- Si-terminated ZrSi₂(021) with one Zr atom 1.1 Å below the surface replaced by Cl, axes c < a < b, Cl relaxes off the site: rev-vdW-DF2 (remark: this method missed its lab check on pure metals; metastable, as the impurity lies over 1 eV lower away from the site) Cl_Zr defect formation energy with chemical potentials fixed by gas-phase HCl minus ½ H₂ for Cl and the elemental solid for Zr 5.53 eV, E_segr from a like site at 4.6 Å depth to this site (negative if exothermic) 0.32 eV
- Ni-terminated δ-Ni₂Si(100) with Mg substituted for one Ni atom 4.4 Å below the surface, indices refer to a cell with b < a < c: BEEF-vdW on rescaled rev-vdW-DF2 geometries (remark: the same calculation in rev-vdW-DF2 missed its lab check on pure metals; the clean slab may be magnetic) energy to replace one nickel atom with magnesium, using solid magnesium and ferromagnetic solid nickel as reservoirs 0.99 eV
- Si-terminated (112) slab of tetragonal MoSi₂ with N substituted at one Si site 4.4 Å below the surface, relaxed N position: off-site: r2SCAN+rVV10 on rescaled rev-vdW-DF2 geometries (remark: the same calculation in rev-vdW-DF2 missed its lab check on pure metals) energy change on replacing one silicon atom with nitrogen drawn from gaseous NH₃ less 3/2 H₂, the removed atom going to solid silicon 4.17 eV
- single Ti_Mo defect on a site 0.7 Å under the stepped (321) surface of Mo: rev-vdW-DF2 (remark: this method missed its lab check on pure metals) substitution energy of Ti for Mo relative to bulk Ti and bulk Mo -0.98 eV, E_segr from a like site at 4.0 Å depth to this site (negative if exothermic) -0.12 eV
- F in place of one W atom 2.2 Å below the W(110) surface: r2SCAN+rVV10 on rescaled rev-vdW-DF2 geometries (remark: the same calculation in rev-vdW-DF2 missed its lab check on pure metals) F_W defect formation energy with chemical potentials fixed by gas-phase HF minus ½ H₂ for F and the elemental solid for W 4.41 eV, E_segr from a like site at 4.4 Å depth to this site (negative if exothermic) -0.51 eV
- Mo_Ni defect 4.0 Å beneath the Ni/Si-terminated (111) surface of NiSi, indices refer to a cell with b < a < c: r2SCAN+rVV10 on rescaled rev-vdW-DF2 geometries (remark: the same calculation in rev-vdW-DF2 missed its lab check on pure metals) energy to replace one nickel atom with molybdenum, using solid molybdenum and ferromagnetic solid nickel as reservoirs 1.52 eV
- P substituting for one Cu atom in the first layer of the Cu(100) surface: rev-vdW-DF2 (remark: this method missed its lab check on pure metals) energy change on replacing one copper atom with phosphorus drawn from gaseous PH₃ less 3/2 H₂, the removed atom going to solid copper -0.92 eV, E_segr from a like site at 5.4 Å depth to this site (negative if exothermic) -0.70 eV
- Pt substituting for one Rh atom in the first layer of the Rh(100) surface: rev-vdW-DF2 (remark: this method missed its lab check on pure metals) substitution energy of Pt for Rh relative to bulk Pt and bulk Rh -0.38 eV, E_segr from a like site at 3.7 Å depth to this site (negative if exothermic) -0.31 eV
- S in place of one Si atom 3.0 Å below the Co/Si-terminated CoSi(100) surface: rev-vdW-DF2 (remark: this method missed its lab check on pure metals; the clean slab may be magnetic) incorporation energy of S in place of Si (vs. gaseous H₂S less H₂ for S, crystalline Si for the removed atom) 1.61 eV
- W-substituted Mo₃Si(110) (Si-terminated, one Si → W, site depth 3.2 Å): r2SCAN+rVV10 on rescaled rev-vdW-DF2 geometries (remark: the same calculation in rev-vdW-DF2 missed its lab check on pure metals) substitution energy of W for Si relative to bulk W and bulk Si 2.31 eV
- W substituting for one Ru atom in the first layer of the Ru(0001) surface: RPBE on rescaled rev-vdW-DF2 geometries (remark: the same calculation in rev-vdW-DF2 missed its lab check on pure metals) substitution energy of W for Ru relative to bulk W and bulk Ru -0.10 eV, E_segr from a like site at 4.2 Å depth to this site (negative if exothermic) 0.09 eV
- Mo in place of one Al atom 4.9 Å below the Al/Sc-terminated Al3Sc(111) surface: rev-vdW-DF2 (remark: this method missed its lab check on pure metals) substitution energy of Mo for Al relative to bulk Mo and bulk Al 1.07 eV
- O in place of one Si atom 5.1 Å below the Si-terminated C49-TiSi2(021) surface, axes a < c < b, O relaxes off the site: RPBE on rescaled rev-vdW-DF2 geometries (remark: the same calculation in rev-vdW-DF2 missed its lab check on pure metals; the real surface would probably be partly covered by its own adatoms) incorporation energy of O in place of Si (vs. gaseous H₂O less H₂ for O, crystalline Si for the removed atom) 2.37 eV
- Nb(110) with one Nb atom 2.2 Å below the surface replaced by Pt: rev-vdW-DF2 (remark: this method missed its lab check on pure metals) substitution energy of Pt for Nb relative to bulk Pt and bulk Nb -1.32 eV, E_segr from a like site at 4.6 Å depth to this site (negative if exothermic) 0.60 eV
- Ru substituting for one Al atom in the top layer of Al/Ni-terminated NiAl(110): RPBE on rescaled rev-vdW-DF2 geometries (remark: the same calculation in rev-vdW-DF2 missed its lab check on pure metals) substitution energy of Ru for Al relative to bulk Ru and bulk Al 2.12 eV, E_segr from a like site at 4.2 Å depth to this site (negative if exothermic) 0.16 eV
- single N_Ir defect on a site 4.6 Å under the stepped (211) surface of Ir, relaxed N position: off-site: rev-vdW-DF2 (remark: this method missed its lab check on pure metals) energy change on replacing one iridium atom with nitrogen drawn from gaseous NH₃ less 3/2 H₂, the removed atom going to solid iridium 4.52 eV
- Pd(111) with one Pd atom 4.5 Å below the surface replaced by I: r2SCAN+rVV10 on rescaled rev-vdW-DF2 geometries (remark: the same calculation in rev-vdW-DF2 missed its lab check on pure metals) I_Pd defect formation energy with chemical potentials fixed by gas-phase HI minus ½ H₂ for I and the elemental solid for Pd 0.40 eV
- Ni_Al defect 4.4 Å beneath the Al/Ir-terminated (110) surface of IrAl: BEEF-vdW on rescaled rev-vdW-DF2 geometries (remark: the same calculation in rev-vdW-DF2 missed its lab check on pure metals) E_f(Ni_Al) referenced to solid Al and FM bulk Ni 2.26 eV
- Ag-substituted PtSi(011) (Si-terminated, one Si → Ag, site depth 5.1 Å), indices refer to a cell with b < a < c: RPBE on rescaled rev-vdW-DF2 geometries (remark: the same calculation in rev-vdW-DF2 missed its lab check on pure metals) substitution energy of Ag for Si relative to bulk Ag and bulk Si 1.21 eV
- W-site Al in amorphous W₃₉Si₂₃N₃₈, site average: PBEsol on r2SCAN geometries (remark: not checked against measurements; a learned potential made the glass) energy of substitution with Al and W chemical potentials taken from the bulk elements -0.35 eV
- Si-terminated NbSi₂(10-12) with one Nb atom 3.3 Å below the surface replaced by W: RPBE on rescaled rev-vdW-DF2 geometries (remark: the same calculation in rev-vdW-DF2 missed its lab check on pure metals) substitution energy of W for Nb relative to bulk W and bulk Nb 0.70 eV, E_segr from a like site at 4.1 Å depth to this site (negative if exothermic) -0.02 eV
- titanium incorporated at one Al lattice site 4.7 Å beneath the Al-terminated (001) surface of CuAl₂ (θ): rev-vdW-DF2 (remark: this method missed its lab check on pure metals) substitution energy of Ti for Al relative to bulk Ti and bulk Al -0.30 eV
- In in place of one Ru atom 1.3 Å below the Al-terminated RuAl(100) surface: BEEF-vdW on rescaled rev-vdW-DF2 geometries (remark: the same calculation in rev-vdW-DF2 missed its lab check on pure metals) energy change on replacing one ruthenium atom with indium drawn from gaseous InH₃ less 3/2 H₂, the removed atom going to solid ruthenium 0.41 eV, E_segr from a like site at 4.3 Å depth to this site (negative if exothermic) 1.17 eV
- O substituting for one Al atom in the first layer of the Al(111) surface, relaxed O position: off-site: BEEF-vdW on rescaled rev-vdW-DF2 geometries (remark: the same calculation in rev-vdW-DF2 missed its lab check on pure metals; metastable, as the impurity lies lower away from the site) incorporation energy of O in place of Al (vs. gaseous H₂O less H₂ for O, crystalline Al for the removed atom) -0.89 eV, E_segr from a like site at 4.7 Å depth to this site (negative if exothermic) -0.50 eV